DFT results

formula & system & functional & remark & result \\
\hline
reaction HOCl + GeH$_2$(SiH$_3$)$_2$ → HCl + GeH(OH)(SiH$_3$)$_2$ in aqueous solution & un-ionized molecules at 1 M in pure water, without explicit solvation & ωB97M-V/SMD//B3LYP-D4 & checked against only a few measurements & Gibbs free energy of reaction at 25 °C -261.2 kJ/mol; electronic energy change of the reaction -267.9 kJ/mol \\
the aqueous reaction SiF2(NHSiH3)2 + H2O2 → SiH3(NH2) + SiF2(OOH)(NHSiH3) & undissociated molecules at 1 mol/L in pure water, no explicit solvent & r²SCAN-D4/SMD//B3LYP-D4 & checked against only a few measurements & Gibbs free energy of reaction at 25 °C -7.5 kJ/mol \\